crystal & system & method & remark & result \\
\hline
surface-hydroxylated m-ZrO$_2$(-111) having 4.5 bridging hydroxyls (OH) per nm² and then taking up 1.5 HCl/nm² & 1.33 nm² cell & r²SCAN+rVV10 & a rebuilt layer, which a real surface needn't reach; from a provisional projection & baseline mean ICOHP per surviving Zr–O back bond, prior to modification, surface Zr that goes on to bond 1 added Cl -3.87 eV; post-modification mean ICOHP of surviving back bonds to O at surface Zr bonded to 1 added Cl -4.01 eV \\
initially bare α-Al2O3(0001), after adsorbing 10.2 HF per nm² & 1.37 nm² cell & r²SCAN+rVV10 & a rebuilt layer, which a real surface needn't reach; from a provisional projection & baseline mean ICOHP per surviving Al–O back bond, prior to modification, surface Al that goes on to bond 1 added F -4.93 eV; post-modification mean ICOHP of surviving back bonds to O at surface Al bonded to 1 added F -4.94 eV \\